GGA-PBE gives the (10-10) surface of Rb2SnF6 (P-3m1) (5.4 Å film) an ionisation energy of 7.12 eV.

GGA-PBEsol gives aluminum substituting for beryllium in chalcopyrite BeGeP2 (1/8 substitution) a computed largest E_g near the Fermi energy of 0.799 eV and a computed HOMO-LUMO energy gap ΔE_HL of 0.000 eV.